Task: estimate the a collision-limit estimate on ωB97M(2)//PBE0-D3(BJ) result for the gas-phase reaction Si(NMe2)3(OSiH3) → Si(NMe2)3 + OSiH3 (remark: not checked against measurements).
Answer: log10 of an upper bound on the high-pressure rate constant in s⁻¹ (200 °C) -45.3, log10 of an upper bound on the high-pressure rate constant in s⁻¹ (300 °C) -33.9 and log10 of an upper bound on the high-pressure rate constant in s⁻¹ (400 °C) -26.0

Q: What does harmonic transition-state theory on optB88-vdW//rev-vdW-DF2 give for bond scission in CHNH2* yielding CHNH* + H* on Si-terminated HfSi(210) (axes chosen so that b < c < a) (remark: the same calculation in rev-vdW-DF2 missed its lab check on barriers)?
A: The log10 of the forward rate constant in s⁻¹ (200 °C) is 0.1, the log10 of the forward rate constant in s⁻¹ (300 °C) is 2.4, the log10 of the forward rate constant in s⁻¹ (400 °C) is 4.0 and the log10 of the backward rate constant in s⁻¹ (300 °C, per site at unit coverages) is 3.0.

Task: estimate the r²SCAN+rVV10 result for Zn-doped wurtzite Al0.75Sc0.25N with 6.25% cation substitution and compensating N vacancies on 2.08% of N sites (σ = 0, monodomain, single SQS configuration, Al33Sc12Zn3N47) (remark: this method missed its lab check).
Answer: piezoelectric constant d33 13.7 pm/V, piezoelectric constant d31 -5.1 pm/V, piezoelectric constant d15 -3.2 pm/V and piezoelectric constant d33,f of a clamped film (along c) 8.51 pm/V

Task: estimate the LAK on r²SCAN geometries result for rhombohedral InGaZnO4 (R3m) with Nb substituting for 11.1% of the Ga (1.4×10²¹ dopants per cm³) (crystal with separate Ga and Zn layers, neutral dopants in a periodic supercell, undoped r2SCAN lattice parameters, Cs site symmetry, without SOC) (remark: the same calculation in HSE06 missed its lab check; another form is close in energy, and other methods may prefer it).
Answer: rise of the absorption edge (undoped host with as many electrons in rigid bands) 1.323 eV, optical effective mass (undoped host with as many electrons in rigid bands) 0.466 m_e and unscreened plasma energy (undoped host with as many electrons in rigid bands) 2.01 eV

Task: estimate the ωB97M-V/SMD//B3LYP-D4 with 12 explicit outer waters result for the reaction [Zn(C2H7NO)(H2O)4]²⁺ + C2H7NO ⇌ [Zn(C2H7NO)2(H2O)2]²⁺ + 2 H2O in aqueous solution (ligand, in any protonation state: ethanolamine) (remark: this method missed its lab check; the method's mean absolute error on like measurements is 1.8 log units).
Answer: log10 of the binding constant at 25 °C 3.4 and standard Gibbs energy of reaction at 25 °C -19.1 kJ/mol

Q: What does r²SCAN+rVV10 give for the reaction [C5H6O2]H* + HfCp(OMe)3 → [C5H6O2]Hf(C5H5)(OMe)2* + MeOH (HfCp(OMe)3 = (cyclopentadienyl)trimethoxohafnium) at a full inhibitor layer of acetylacetone (enol) (bound by Hacac → C5H7O2* + ½ H2; 2.5 per nm²) on bare Ru(0001) (1.57 nm² cell)?
A: The reacting H-O distance at the transition state (shorter of two) is 1.21 Å, the reacting H-O distance at the transition state (longer of two) is 1.21 Å, the reacting Hf-O distance at the transition state (shorter of two) is 2.10 Å and the reacting Hf-O distance at the transition state (longer of two) is 2.28 Å.

Task: estimate the transition-state theory on r²SCAN+rVV10 result for the reaction MoCl5 → MoCl4* + Cl* at a full inhibitor layer of benzaldehyde (bound by benzaldehyde → C7H5O* + ½ H2; 2.0 per nm²) on clean (110) surface of tungsten (1.48 nm² surface unit cell, gas-phase pressure of 10 Pa) (remark: not checked against measurements; an unconfirmed saddle; other bonds change too; the inhibitors move aside, over an unknown barrier; with estimated vibrations).
Answer: log10 of the prefactor of the reaction from the adsorbed state in s⁻¹ (400 °C) 13.2 and log10 of the rate constant of the reaction from the adsorbed state in s⁻¹ (400 °C) 2.1

Q: What does r²SCAN+rVV10 give for wurtzite Al0.704Sc0.296N, 180° domain wall, (10-10) wall plane (inversion boundary IDB* with zigzag structure, one sample of random alloy disorder on 216 sites) (remark: not checked against measurements)?
A: The wall energy is 170 mJ/m² and the mean barrier for the wall to move one step, held flat is 374 mJ/m².

Task: estimate the GGA-PBEsol result for polar orthorhombic (Pca2_1) Hf0.5Zr0.5O2, Sc on 6.25% of cation sites, compensating O vacancies on 1.56% of O sites, uncompensated O vacancies on 3.12% of O sites (σ = 0, Hf15Zr15Sc2O61 SQS (one configuration), monodomain, direction 1 = longest axis, direction 3 = +P defined from the fluorite structure) (remark: not checked against measurements).
Answer: elastic constant C11 352 GPa, elastic constant C22 360 GPa, elastic constant C33 351 GPa, elastic constant C23 123 GPa, elastic constant C13 114 GPa and elastic constant C12 144 GPa

Q: What does r²SCAN with HSE06 band edges give for a Cl interstitial in zinc blende GaP (remark: a lower state may be missing)?
A: The transition level above valence band (+1/-1) is 1.62 eV and the transition level below conduction band (+1/-1) is 0.64 eV.

Task: estimate the scalar-relativistic LDA result for the phosphorus–antimony neutral-atom pair in isolation (lowest electronic state found, relative to the separated-atom limit) (remark: not checked against measurements).
Answer: interaction energy (0.7 Å apart) 501.8 eV, interaction energy (0.8 Å apart) 303.5 eV, interaction energy (0.9 Å apart) 189.1 eV, interaction energy (1 Å apart) 121.9 eV, interaction energy (1.1 Å apart) 80.36 eV and interaction energy (1.2 Å apart) 53.20 eV

Q: What does LAK on r²SCAN geometries give for a Zn atom (bonded to 4 O; 1.87 Å from the defect) at an O vacancy (charge +2; the missing O was bonded to 1 Ga and 2 Zn; nearest metals Zn at 1.9 Å, Ga at 2.4 Å, Zn at 2.5 Å, Ga at 2.8 Å and Zn at 3.6 Å) in amorphous 1:3:6 indium-gallium-zinc oxide (remark: such values missed their lab check; a learned potential made the glass)?
A: The quadrupole coupling C_Q of ⁶⁷Zn is -10.9 MHz.